Calculated properties

[GFN1-xTB (tight binding)] Si5Ge4Sn in Cm: calculated maximum gap around the Fermi energy = 0.260 eV, calculated ε(lowest unoccupied) − ε(highest occupied) = 0.260 eV
[r2SCAN] HfCuGeSi in P4/nmm: density of states within about 0.4 eV of the Fermi energy = 0.329 states/eV per atom
[AM05] ordered Pt3Si0.5Ge0.5 in I-42m: calculated electronic band gap = 0.00 eV
[PBEsol] AuCu3-type YbTl3(111), 8.2 Å film: surface formation energy = 0.56 J m⁻²
[LDA] A15 V3Ir in Pm-3n: density of states within about 0.4 eV of the Fermi energy = 0.859 states/eV per atom
[r2SCAN] MnRh2Sb in I4/mmm, rhenium-on-manganese substitution, 1 in 8: density of states within about 0.4 eV of the Fermi energy = 0.406 states/eV per atom, near-EF spin polarization = 19.82 %, total magnetic moment per cell = 32.24 μ_B, highest spin moment of any atom = 4.069 μ_B
[PBEsol] Ta2Co2Al(100) in P4/mbm, 6.8 Å film: density of states within about 0.2 eV of the Fermi energy = 0.825 states/eV per atom
[r2SCAN] LaRuIrAsP in C2221: density of states within about 0.4 eV of the Fermi energy = 0.464 states/eV per atom